First-principles data

[MACE-MPA-0 (machine-learned potential)] InSbTe4 (C2/m): volume = 31.8 Å³/atom
[DD-r2SCANH] YAgSSe (Cmm2), neutral S-on-Se antisite defect, 32-atom cell: calculated widest gap near the Fermi level = 2.020 eV, calculated gap between filled and empty levels = 2.020 eV
[MS1] TiCu6GeSe8 (I-4m2), neutral Se-site vacancy (next to 3 Cu and 1 Ti), 32-atom cell, from the pure elements (remark: doubtful: it includes the strain energy of another functional's geometry): formation energy = 2.02 eV
[rev-vdW-DF2] TaSnPtS6, neutral S-site vacancy (next to 1 Ta) in a sheet, 27-atom cell (remark: doubtful): work function = 5.10 eV
[HSE06] chalcopyrite MgGeAs2, Mg-site Pt, 1 in 8: substitution energy = 1.34 eV
[r2SCAN] LaPt2Ge(100) surface (Pnma), 7.6 Å film: mean distance to the nearest neighbour = 2.593 Å, distance between the film's outermost nuclei = 6.276 Å, shortest distance between two atoms = 2.460 Å
[r2SCAN+rVV10] FrMnBr3(10-10) surface (P63/mmc), 13.2 Å film (remark: not the ground state; doubtful: it includes the strain energy of another functional's geometry): surface energy = 0.18 J/m2
[r2SCAN] UCu2P2(11-20) surface (P-3m1), 5.8 Å film (remark: doubtful: the cell isn't fully relaxed): surface energy = 1.28 J/m2
[SevenNet-0 (machine-learned potential)] UNiB4 (I4/mmm), B-site C (3-fold site), 1 in 32: substitution energy = 0.88 eV
[r2SCAN] AgMnSe2 (R3m), Mn-site Mg, 1 in 7 (remark: not the ground state): substitution energy = -0.74 eV
[HSE06] Sc2In3Ga3N8 (P3m1), Ga-site Cd (site 1 of 3), 1 in 12 (remark: doubtful: the k-mesh, or the interpolation on it, may be too coarse): calculated widest gap near the Fermi level = 1.372 eV
[r2SCAN] Sn3Si5Ge8 (R3m), neutral Sn-site vacancy (site 1 of 3), 48-atom cell: density of states within about 0.4 eV of the Fermi level = 0.141 states/eV per atom
[GW (G0W0@HSE06)] Na2CoSnO4 (P2/m), Pb substituting for Sn, 1 in 4: calculated widest gap near the Fermi level = 2.681 eV, calculated gap between filled and empty levels = 2.681 eV
[r2SCAN] YPt6Ga (P4/mmm), Pd substituting for Pt (next to 2 Ga, 8 Pt and 2 Y), 1 in 24: lattice constant a = 4.041 Å, lattice constant c = 7.877 Å, mean distance from the doped site to its 12 nearest neighbours = 2.836 Å, change in volume per atom = -0.020 %
[PBEsol] ScZr3In3, (0001) film, about 12 Å thick (on the ordered crystal's own axes), with Cd for the outermost In: density of states within about 0.2 eV of the Fermi level = 1.081 states/eV per atom
[vdW-DF3-opt2] Y3CuAl3Ge2 (P31m), neutral Al vacancy, 27-atom cell: density of states within about 0.4 eV of the Fermi level = 0.452 states/eV per atom